Calculated properties

1. gaseous TaH: PBE0-D3(BJ) (remark: spin-orbit coupling is treated only roughly; a ground state's spin is unsure) energy of the quintet relative to the triplet -16.6 kJ/mol, energy of the broken-symmetry singlet relative to the triplet 24.6 kJ/mol
2. gaseous CoCl: r²SCAN-D4//PBE0-D3(BJ) energy of the quintet relative to the triplet 47.2 kJ/mol, energy of the broken-symmetry singlet relative to the triplet 90.9 kJ/mol
3. gaseous Co(dmae)3, dmae: 2-dimethylaminoethoxo: ωB97M(2)//PBE0-D3(BJ) (remark: a ground state's spin is unsure) energy of the quintet relative to the triplet 37.8 kJ/mol, energy of the broken-symmetry singlet relative to the triplet 9.9 kJ/mol
4. gaseous CrCp2: ωB97M(2)//PBE0-D3(BJ) (remark: a ground state's spin is unsure) energy of the quintet relative to the triplet 75.4 kJ/mol, energy of the broken-symmetry singlet relative to the triplet 36.8 kJ/mol
5. gaseous CoF: ωB97M(2)//PBE0-D3(BJ) energy of the quintet relative to the triplet 25.0 kJ/mol
6. gaseous Ta(OH): PBE0-D3(BJ) (remark: spin-orbit coupling is treated only roughly) energy of the quintet relative to the triplet 22.6 kJ/mol, energy of the broken-symmetry singlet relative to the triplet 27.5 kJ/mol
7. gaseous TaMe: r²SCAN-D4//PBE0-D3(BJ) energy of the quintet relative to the triplet 4.4 kJ/mol, energy of the broken-symmetry singlet relative to the triplet 10.3 kJ/mol
8. gaseous TaBr: ωB97M(2)//PBE0-D3(BJ) (remark: spin-orbit coupling is treated only roughly; a ground state's spin is unsure) energy of the quintet relative to the triplet 3.9 kJ/mol, energy of the broken-symmetry singlet relative to the triplet 30.8 kJ/mol
9. gaseous Co(CH3N(CH3)CH2CHN(CH3)CH3)Cl2: PBE0-D3(BJ)//ωB97X-D3(BJ) (remark: spin-contaminated) energy of the quintet relative to the triplet 27.9 kJ/mol
10. gaseous Co(dmap)3, dmap: 1-dimethylamino-2-propoxo: ωB97M(2)//PBE0-D3(BJ) (remark: a ground state's spin is unsure) energy of the quintet relative to the triplet 41.9 kJ/mol, energy of the broken-symmetry singlet relative to the triplet 14.6 kJ/mol